an extra H atom in amorphous Cu60Zr40 (in one cell, at the most stable site, with nearby atoms Zr 2.07, Zr 2.12, Zr 2.12, Zr 2.14 Å away, without zero-point energy) was studied in PBEsol on rescaled r2SCAN geometries (remark: the same calculation in r2SCAN missed its lab check on diffusion barriers; a learned potential made the glass), where its energy of solution per solute atom at the most favorable site with respect to gas-phase H2 equals -0.98 eV.
Within DD-PBE0 on HSE06 geometries, Mg on Si's site in 3C-SiC [F-43m] (3C polytype, charge 0, spin 1, about C3v symmetry, nucleus: Si with 4 C at 1.89 Å, 3.43 Å from the atom with the most spin, mean of 3 alike) (remark: the isotropic part lacks core polarization) is found to have a Fermi-contact hyperfine coupling a for silicon-29 of 1.87 MHz and an anisotropic HF interaction constant b for ²⁹Si (defined by A∥ = a + 2b) of -0.13 MHz.
amorphous gallium zinc oxide (2:1 Ga:Zn) with one O replaced by Cl (at an O site with original Ga–O bond lengths of 1.87, 1.90 and 1.94 Å) was studied in HSE06 (relaxed in HSE06) (remark: a learned potential made the glass; not checked against measurements; one site in one model), where its Fermi level, counted upwards from the conduction band minimum, at which the ion takes two electrons and parts into a neutral O vacancy and a distant ion (charge +1) equals -0.17 eV.
Within HSE06-D3(BJ)//r2SCAN+rVV10, the etch step (*N)2(*NH)SiF + HF(g) → (*N)2SiF2···*NH2 (HF adding across the Si-N back bond (to *NH)) on β-Si3N4(0001) with 6.0 × 10^14 cm⁻² NH2 and 6.0 × 10^14 cm⁻² NH (1.50 nm² supercell) (remark: not checked against measurements) is found to have an adsorption energy of the unreacted molecule (negative = exothermic) of -0.71 eV, an energy of reaction, separated reactants to product of 0.27 eV and a best-site reaction energy, ΔE_r, with the separated reactants as the zero of energy of 0.20 eV.
the surface step TiF4* + SiI3* → TiF3* + SiFI3* at the (131) surface of C54-phase TiSi2 with mixed Si/Ti termination (axes a < b < c) was studied in harmonic transition-state theory on rev-vdW-DF2 (remark: this method missed its lab check on barriers; an adsorbate has partly split; close to its periodic image, so may depend on the cell's size; only an estimate, as no saddle converged), where its log₁₀(k_−1/s⁻¹), reverse step, per site with θ = 1 for each reacting adsorbate, T = 300 °C equals 0.7.
Within r2SCAN+rVV10, the etch step (*Ge)GeI3 + I(g) → *Ge• + GeI4(g) (I• breaking the last Ge-Ge back bond) on Ge(111), with one H on each top Ge atom (1.25 nm² cell) (remark: other bonds change too) is found to have a Ge-I separation at the saddle point (bond formed in the reaction) of 3.05 angstrom, a Ge-Ge distance at the transition state, a bond that the reaction breaks of 2.58 angstrom and a lower bound on the imaginary-mode wavenumber of the transition state of 92 cm⁻¹.
the elementary step CH3OH* → CH2OH* + H* on the Ru(0001) surface precovered by 1.9 chd nm⁻² (1.59 nm² cell, chd: 1,3-cyclohexadiene) was studied in harmonic transition-state theory on optB88-vdW//rev-vdW-DF2 (remark: the same calculation in rev-vdW-DF2 missed its lab check on clean surfaces' barriers), where its log10 of the forward rate coefficient in s⁻¹ at 200 °C equals 3.9, its log10 of the forward rate coefficient in s⁻¹ at 300 °C equals 5.3, its log10 of the forward rate coefficient in s⁻¹ at 400 °C equals 6.3 and its log₁₀(k_−1/s⁻¹), reverse step, per site with θ = 1 for each reacting adsorbate, T = 300 °C equals 5.8.
Within ωB97M-V/SMD//B3LYP-D4, the first transition state in the aqueous cleavage of the Si-N bond of Si(CH3)(NH2)2-NHSiH3 (a cluster model of SiCN) by OH⁻ with N(CH3)4⁺ (3 further explicit waters, etchant at 1 mol/L, its parts already together, associative path; at this point: Si-O forms) is found to have a Wiberg index of the scissile Si–N bond to the leaving group of 0.76, a central Si atomic charge (IAO) of 1.64 e, an IAO atomic charge on the departing N atom of -1.18 e and a Wiberg bond index of the forming Si–O bond of 0.16.
A Pt interstitial defect in zircon (ZrSiO4) (at the lowest point of the migration energy curve) was studied in HSE (remark: a rival form or path lies close; not checked against measurements), where its relaxation volume ΔV_rel of the 0 charge state equals 12.0 Å³.
Within PBEsol ΔSCF on r2SCAN geometries, the complex formed by Nb at the Hf position and S at the O position in m-HfO2 (charge +1, on the O site with 3 Hf at 2.04 to 2.14 Å, atom: Hf with 6 O at 2.03 to 2.25 Å and 1 S at 2.57 Å, 2.6 Å from the defect) (remark: such values missed their lab check, which had only other elements; the frozen core may make Hf's shifts 10 to 20% too large) is found to have a Hf 4f core-level shift relative to the perfect crystal of 0.13 eV.
Within PBE0-D3(BJ)//ωB97X-D3(BJ), the gas-phase dissociative ionization e⁻ + MgCp(vinyl) → MgCp⁺ + C2H3 + 2 e⁻ (remark: not checked against measurements) is found to have a reaction threshold energy from thermochemistry at 0 K of 9.54 eV.
the cleavage of the Si-N bond in SiH(OH)2-NHSiH3 (Si3N4 cluster model) by aqueous F⁻ in the presence of NH4⁺ (explicit solvation by 3 extra waters, 1 molar etchant in preassociated form, associative channel) was studied in B3LYP-D4/C-PCM (remark: this method missed its lab check; ωB97M-V's Si-N barriers are far below those from measured etch rates), where its G(top) − G(bottom) at 25 °C for the two points that set the ωB97M-V barrier equals 65.2 kJ/mol.
Within transition-state theory on r2SCAN+rVV10, the reaction Ge-Se + NH3 → Ge-NH2 + H-Se of one molecule with one Ge-Se bond in amorphous GeSe (at one 2.4 Å bond picked as typical, with the attacked Ge bonded to 4 Se, and the leaving Se to 2 Ge at an angle of 98° to the bond) (remark: not checked against measurements; a learned potential made the glass; other bonds change too; may be several orders of magnitude too high; includes the molecule's move from another atom, where it may react more easily; a higher saddle may lie on the way; no tunnelling or back reaction) is found to have a log10 of the rate constant in s⁻¹ from the pre-reaction complex at 25 °C of -8.7.
A C atom (bonded to 1 H at 1.11 Å and 3 Si at 1.84 to 1.88 Å; bonded to the added H; 1.1 Å into the 4H-SiC from the interface at the C face (000-1) of 4H-SiC) at interstitial H (charge -1; 2.1 Å into the 4H-SiC from the interface at the C face (000-1) of 4H-SiC) in a stack of nitrided SiO2 on the polar faces of 4H-SiC was studied in HSE06 ΔSCF (remark: atoms' shifts narrowly missed their lab check; one small model of the interface), where its ΔE_B(C 1s) relative to the same atom in the defect-free system equals -2.85 eV.
Within PBEsol on HSE06 geometries, the complex formed by Pt on a lattice site and Zn on a lattice site in diamond cubic Si [Fd-3m, cubic] (charge -1, spin 1/2, about Cs symmetry, nucleus: Si with 4 Si at 2.36 Å, 5.99 Å from the atom with the most spin, mean of 2 alike) (remark: sensitive to the k-mesh) is found to have a Voronoi atomic spin population ρ of 0.010 electrons.
interstitial hydrogen near the GeO2/Ge(001) heterointerface (depth of 0.3 Å in amorphous GeO2 from interface 2, 1 O neighbor(s) in charge state +1, 1 Ge neighbor(s) in charge state -1) was studied in HSE (remark: one site in one model; its rebonding leaves an atom further out short of a bond; this method missed its lab check), where its isotropic HFCC (73Ge) of the atom with the largest spin population, charge state 0 equals -159.7 MHz.
The complex formed by Al at the Zr position and W at the Hf position in ordered Hf0.5Zr0.5O2 [Pc, monoclinic] (polar orthorhombic phase, Hf and Zr in alternate (001) planes, charge -2, spin 3/2, about C1 symmetry, nucleus: W with 6 O at 2.08 to 2.24 Å, part of the defect and with the most spin) was studied in r2SCAN on HSE06 geometries (remark: transition-metal guests' couplings missed their lab check; the orbital term is left out, and may be large; the isotropic part lacks core polarization; in a test radical the isotropic part was over 25% off the all-electron value), where its axial hyperfine parameter b for ¹⁸³W (with A∥ = a + 2b) equals -1.97 MHz.
Ce-substituted Pca2₁ Hf0.5Zr0.5O2, 6.25% of cation sites (in-plane lattice fixed to the polar phase's (001) plane at +3% biaxial strain, most stable orientation of this phase, one Hf15Zr15Ce2O64 special quasirandom structure) was studied in r²SCAN (remark: not checked against measurements), where its ΔE relative to the polar Pca2_1 film equals -21.3 meV per formula unit.
Within r2SCAN+rVV10, a short-circuited Cr(001)/BaTiO3(001)/Cr(001) capacitor with a tetragonal P4mm film (17 cation planes thick, ending in BaO, bcc Cr strained to fit the film, started as one domain, polarity named as it started, planes counted from the interface that the polarization points away from) (remark: not checked against measurements; the film split into two opposed domains, so its polarization and field are only means) is found to have a cation ⟨q_Bader⟩ in cation layer 7 of 1.56 e, a cation ⟨q_Bader⟩ in cation layer 8 of 2.26 e, a cation ⟨q_Bader⟩ in cation layer 9 of 1.55 e, a cation ⟨q_Bader⟩ in cation layer 10 of 2.25 e, a cation ⟨q_Bader⟩ in cation layer 11 of 1.55 e and a cation ⟨q_Bader⟩ in cation layer 12 of 2.25 e.
Within r2SCAN+rVV10, a C atom (bonded to 3 H and N; C-N 1.45 Å) of intact adsorbed Mo(NMe2)4 on bare Mo(110) slab (surface concentration Γ = 0.89 nm⁻²) (remark: partly dissociated, with a bond stretched by over 18%) is found to have a min. C-H bond distance of 1.10 angstrom, a longest C–H bond length of 1.11 angstrom and a vertical offset Δz from the highest non-H atom of the pre-adsorption surface of 4.7 angstrom.
A surface Si atom (bonded to 3 O, and to O of the adsorbate; 0.1 Å below the adsorbate-free surface's top heavy atom; one of 2 alike) beside reacted O3 (split into OH (with H from the slab, on Si) and HO2 (with H from the slab, on Si)) on α-cristobalite SiO2(101) with 4.9 Si-H per nm² (coverage 0.61 per nm²) was studied in r2SCAN on r2SCAN+rVV10 geometries (remark: other products may be lower), where its Q_Bader of Si (ground state) equals 3.22 e, its Q_Bader of Si (final state, incl. core-hole charge) equals 3.47 e and its max–min spread in initial-state Si 2p3/2 chemical shifts among like atoms equals 0.17 eV.
Within r2SCAN+rVV10, a shorted capacitor of polar (Pca21) Hf0.5Zr0.5O2 (001) between Ta-ended TaN(111) electrodes (8 cation planes thick, ordered alloy, rock-salt TaN strained to fit the film, abrupt single-domain model, polarization counted from cubic fluorite, with 1/2 N added for each outermost cation at its top interface, polarized away from the top interface, at the interface that the polarization points away from) (remark: not checked against measurements; an electrode reconstructed) is found to have a film–electrode spacing, measured from the outermost cations to the first electrode plane of 2.91 angstrom, an out-of-plane buckling of the electrode's atomic layer adjacent to the film of 0.10 angstrom, a net charge of the nearer electrode half by Bader partitioning, normalised to interface area of 9.66 e/nm², an average Bader charge per N atom in the film's outermost N layer of -1.71 e, an average Bader charge per O atom in the film's outermost O layer of -1.33 e and a z(outermost N) − z(outermost cations) in the film (z pointing outward) of 1.56 angstrom.
Within PBEsol on HSE06 geometries, Be on Al's site next to Hf on Al's site in wurtzite AlN [P63mc] (charge -1, spin 1/2, about C1 symmetry, nucleus: Al with 4 N at 1.87 to 1.90 Å, 5.36 Å from the atom with the most spin) is found to have a ²⁷Al nuclear quadrupole coupling constant (NQCC) of 2.24 MHz and a Voronoi atomic spin population ρ of 0.008 electrons.
Within HSE06 ΔSCF on r2SCAN+rVV10 geometries, a surface Zr atom (bonded to 6 O, and to F of the adsorbate; 1.6 Å below the adsorbate-free surface's top heavy atom; one of 2 alike) beside intact adsorbed HfF4 on hydroxylated (-111) surface of monoclinic ZrO2 with 4.5 bridging OH groups per nm² (surface concentration Γ = 0.75 nm⁻²) (remark: its lab check passed, but had no case like this; a bond of the surface opens; less sure for a transition metal in a compound) is found to have an E_B(Zr 3d5/2) − E_B(substrate Zr 3d5/2) of 0.10 eV.